[PBEsol] Ti2Nb3CN4 (P-6m2), neutral Ti vacancy, 40-atom cell, from the pure elements: formation energy = 3.87 eV
[SevenNet-0 (machine-learned potential)] Be17Zr2 (R-3m), neutral Zr vacancy, 38-atom cell, Be-rich: formation energy = 1.64 eV
[PBEsol] hexagonal rubidium magnesium chloride (RbMgCl3) (P6_3/mmc, hexagonal), neutral vacant magnesium site, 40-atom cell, chemical potentials of the pure elements: formation energy = 7.57 eV
[r2SCAN] tetragonal VPt2Pd (P4/mmm, tetragonal), neutral vacant palladium site, 32-atom cell, chemical potentials of the pure elements: formation energy = 1.62 eV
[SevenNet-l3i5 (machine-learned potential)] AuCu2GeTe4 (I-42m), neutral Ge interstitial, 32-atom cell, from the pure elements: formation energy = 0.54 eV
[HSE06] monoclinic ordered LiSn0.5Ge0.5S2 (Cm, monoclinic), neutral vacant sulfur site (site 1 of 3), 32-atom cell, chemical potentials of the pure elements: formation energy = 1.91 eV
[r2SCAN] MgCdZnSe3 (P3m1), neutral Mg vacancy (site 2 of 2), 48-atom cell, from the pure elements: formation energy = 5.33 eV
[PBEsol+D3(BJ)] trigonal BaSr2Ca4 (P3m1, trigonal), neutral strontium on the barium site, 28-atom cell, chemical potentials of the pure elements (remark: doubtful: it includes the strain energy of another functional's geometry): formation energy = 0.01 eV
[OFR2] tetragonal Pd9Au2Zn (P4/mmm, tetragonal), neutral palladium on the gold site, 24-atom cell, chemical potentials of the pure elements (remark: doubtful: it includes the strain energy of another functional's geometry): formation energy = 0.25 eV
[r2SCAN+rVV10] tetragonal NbWCr2 (P4/mmm, tetragonal), neutral vacant tungsten site, 32-atom cell, chemical potentials of the pure elements (remark: doubtful: it includes the strain energy of another functional's geometry): formation energy = 5.27 eV
[r2SCAN] CoNi6Cu (P4/mmm), neutral Co-on-Ni antisite (next to 4 Co and 8 Ni), 32-atom cell, from the pure elements: formation energy = 0.00 eV
[PET-OMat-S (machine-learned potential)] rhombohedral Nb2Mn3Pt (R-3m, rhombohedral), neutral manganese on the platinum site, 24-atom cell, chemical potentials of the pure elements: formation energy = 0.85 eV